Computed values

Formula & Symmetry & System & Theory & Remark & Result \\
\hline
Hf2SnB2 & R-3m & - & rev-vdW-DF2 & - & ΔH$_f$ -0.7 eV/atom \\
Ti2VO6 & P42/mnm & double counting: following, bands: r2scan, kelvin: 600, wavelength: 633 & r²SCAN+DMFT at 600 K with no U on the anions, paramagnetic, at long wavelengths & - & static electronic refractive index (DFT+DMFT) 2.93 \\
tetragonal Be$_3$SiAs$_2$Te$_2$ & P-4m2, No. 115 & - & r²SCAN+rVV10 & - & average volume per atom 20 Å3/atom \\
monoclinic TaVSb$_4$ & Cm, No. 8 & - & r²SCAN & - & average volume per atom 22 Å3/atom \\
tetragonal Lu$_4$SiSe$_3$ & I4/mmm, No. 139 & - & r²SCAN & - & net magnetization 0.0 Bohr magnetons per atom \\
tetragonal Li$_{14}$Mg$_4$Cd$_2$ZnSi$_7$Te$_{28}$ & I-4, No. 82 & (107) slab & r²SCAN & may be polar & specific surface energy 0.4 J m⁻² \\
monoclinic MgZn$_4$InAlO$_8$ & Pm, No. 6 & - & r²SCAN, without spin-orbit coupling, over all directions & - & average electron effective mass 0.32 m_e \\
hexagonal Ti$_2$B$_2$C & P6$_3$/mmc, No. 194 & (10-12) slab & PBEsol & - & specific surface energy 3.4 J m⁻² \\
MgTe9 & C2 & - & r²SCAN & - & bulk modulus 22 GPa \\
YHf3C4 & Pm-3m & (100) surface & r²SCAN & - & specific surface energy 1.6 J m⁻² \\
Ga2TeSe & P63mc & - & r²SCAN+rVV10 & - & ΔH$_f$ -0.5 eV/atom \\
cubic SrBi$_3$ & Pm-3m, No. 221 & - & linear response in r²SCAN & - & dimensionless e-ph coupling constant 1.38 \\
NaAlSbAs3 & Pnma & (101) surface & r²SCAN+rVV10 & - & specific surface energy 0.7 J m⁻² \\
tetragonal ZnBe$_4$Te$_5$ & I-4, No. 82 & - & HSE06 & - & calculated band gap 2.8 eV \\
monoclinic Nd$_3$Ni$_2$TaO$_9$ & P2$_1$/c, No. 14 & temperature: 300 & r²SCAN+U & - & four-phonon contribution to the total scattering rate of heat-carrying phonons at 300 K (BTE, r2SCAN+U) 5.0 %; phonon mean free path at 50% cumulative lattice thermal conductivity at 300 K (BTE, r2SCAN+U) 44.2 nm \\
Sr3LaAl3O9 & R3c & - & HSE06 & - & calculated smallest valence-to-conduction band separation at the same k-point 5.33 eV; crystal density 4.10 g cm⁻³ \\